compound  symmetry  method  total magnetic moment per atom [Bohr magnetons per atom]
BaAuTeF  P4/nmm  r2SCAN+rVV10  0.00
RuTe2  Pa-3  r2SCAN meta-GGA  0.00
K2Sn2BiAs  P2_1  r2SCAN meta-GGA  0.00
alpha-thorium chloride  -  r2SCAN+D4  0.00